tetragonal CdGeP$_2$ in P$\bar{4}$m2; mTASK; photon energy at which the absorption coefficient reaches 10 μm⁻¹: 2.432 eV; R at 589 nm: 25.76 %; refractive index at 589 nm: 3.025; extinction coefficient at 589 nm: 0.316; refractive index at 193 nm: 2.143; extinction coefficient at 193 nm: 2.161; vs expt.: CdGeP2 (chalcopyrite, I-42d): refractive index = 3.15 (at 10600 nm)
tetragonal Ca$_5$Bi$_2$O$_2$ in P4/mmm, +3.6% isotropic strain within the (001) plane; SOGGA11; photon energy at which the absorption coefficient reaches 10 μm⁻¹: 1.806 eV; R at 589 nm: 32.44 %; refractive index at 589 nm: 3.388; extinction coefficient at 589 nm: 0.897; refractive index at 193 nm: 0.951; extinction coefficient at 193 nm: 1.509
orthorhombic Al$_2$SiO$_5$ in Pnnm, pressure: 16 GPa; mBEEF; photon energy at which the absorption coefficient reaches 10 μm⁻¹: 8.783 eV; R at 589 nm: 5.461 %; refractive index at 589 nm: 1.610; extinction coefficient at 589 nm: 0.000; refractive index at 193 nm: 1.756; extinction coefficient at 193 nm: 0.008; vs expt.: Al2SiO5 (andalusite, Pnnm) at ambient pressure: refractive index = 1.64 (at 589 nm, single value)
MoO$_3$-II in P2$_1$/m, +1.5% [100]/[010] shear strain; r2SCAN; photon energy at which the absorption coefficient reaches 10 μm⁻¹: 3.384 eV; R at 589 nm: 20.51 %; refractive index at 589 nm: 2.656; extinction coefficient at 589 nm: 0.000; refractive index at 193 nm: 1.597; extinction coefficient at 193 nm: 1.304; vs expt.: unstrained MoO3 (Pnma): refractive index = 2.3
Bi2Ge2S7 in C2/m; HSE06; photon energy at which the absorption coefficient reaches 10 μm⁻¹: 1.958 eV; R at 589 nm: 32.19 %; refractive index at 589 nm: 3.500; extinction coefficient at 589 nm: 0.630; refractive index at 193 nm: 1.658; extinction coefficient at 193 nm: 1.705
M'-type LuTaO$_4$; r2SCAN; photon energy at which the absorption coefficient reaches 10 μm⁻¹: 5.077 eV; R at 589 nm: 14.07 %; refractive index at 589 nm: 2.200; extinction coefficient at 589 nm: 0.000; refractive index at 193 nm: 2.494; extinction coefficient at 193 nm: 0.954
Ca2PN3 in Cmce; r2SCAN; photon energy at which the absorption coefficient reaches 10 μm⁻¹: 3.909 eV; R at 589 nm: 15.28 %; refractive index at 589 nm: 2.283; extinction coefficient at 589 nm: 0.000; refractive index at 193 nm: 2.423; extinction coefficient at 193 nm: 0.928
beta-SnS, under uniaxial strain of -0.8% in the [010] direction; r2SCAN+rVV10; photon energy at which the absorption coefficient reaches 10 μm⁻¹: 1.427 eV; R at 589 nm: 49.51 %; refractive index at 589 nm: 5.138; extinction coefficient at 589 nm: 1.740; refractive index at 193 nm: 1.258; extinction coefficient at 193 nm: 2.130; vs expt.: unstrained SnS (orthorhombic): refractive index = 3.6 (single crystal, infrared, extrapolated to zero wavelength, excluding lattice and free-carrier parts, infrared reflection)